We ran LAK on r2SCAN geometries on an In atom (bonded to 6 O at 2.08 to 2.47 Å) in amorphous mixed oxide of indium, gallium and zinc in the atomic proportions 3:2:1 (defect-free, melt-quenched sample 7) (remark: such values missed their lab check, which had only other elements; a learned potential made the glass) and found that its quadrupole coupling constant C_Q of ¹¹⁵In is 226 MHz.

When γ-InSe in space group R3m with As on 2% of its Se sites, N(As) = 3.4×10²⁰ cm⁻³ (bulk layered crystal, periodic array of neutral dopants, site beside 3 In (in its layer's lower half, along z), at the undoped r2SCAN+rVV10 lattice, site symmetry 3m) is calculated with r2SCAN+rVV10 (remark: not checked against measurements; another form is close in energy, and other methods may prefer it), the average bond length around As is 2.594 angstrom, the displacement of the As atom from its ideal lattice site is 0.16 angstrom, the mean bond distance between the atom to be replaced and its first neighbours in the perfect host crystal is 2.645 angstrom, the mean linear eigenstrain of the cell is -0.089 %, the strain along the c axis if the cell were allowed to relax is -0.730 % and the eigenstrain perpendicular to the c axis is 0.231 %.

We ran HSE06 on r2SCAN geometries on a Zn atom (neighbours O at 1.93, 1.96 and 2.07 Å; nearest metal Zn at 3.00 Å; 1.74 Å from the defect) at an O vacancy with one H 2.9 Å away (charge 0; as H on metal; the missing O was bonded to 1 Ga and 3 Zn; the metals nearest to the vacant site are Zn at 1.7 Å, Zn at 1.9 Å, Ga at 3.4 Å, Zn at 3.4 Å and Ga at 3.6 Å) in amorphous Ga-Zn-O with Ga:Zn = 1:2 (remark: a learned potential made the glass; this form is never the stable one in HSE06) and found that its s contribution to the local spin moment in the PAW sphere is 0.067 electrons, its p-orbital spin population in the atom's PAW sphere is 0.045 electrons and its nd↑ − nd↓ in the atom's PAW sphere is 0.005 electrons.

When a surface Ge atom (bonded to 3 Ge, and to C of the adsorbate; level with the adsorbate-free surface's top heavy atom) beside the adsorbed product of the step Ge-H* + AlMe2(OiPr) → Ge-Me* + AlHMe(OiPr) on (2×1)-reconstructed Ge(100) surface with each dimer atom capped by one H (surface concentration Γ = 0.78 nm⁻²) is calculated with PBEsol ΔSCF on r2SCAN+rVV10 geometries (remark: a 3p hole stands in for the 3d one; the product may have lower forms), the EB(Ge 3d5/2) (adsorbate-free surface E_vac = 0, calibrated to one experimental line) is 33.82 eV and the ΔEB(Ge 3d5/2) relative to the substrate line is 0.12 eV.